First-principles data

Within r²SCAN, substitutionally Hf-doped MgZnO2 (Pmc21, 12.5% of Mg sites, 2.6×10²¹ cm⁻³) (ordered alloy, periodic array of neutral dopants, at the undoped r2SCAN lattice, site symmetry m) (remark: not checked against measurements; the host is distorted throughout the cell) is found to have a lattice strain along a if the cell were freed of -0.063 %, a lattice strain along b if the cell were freed of 1.697 %, a lattice strain along c if the cell were freed of 1.252 %, a linear lattice strain per dopant density of 3.63 Å³ and a computed change in the band gap from the dopants' lattice strain alone of -0.119 eV.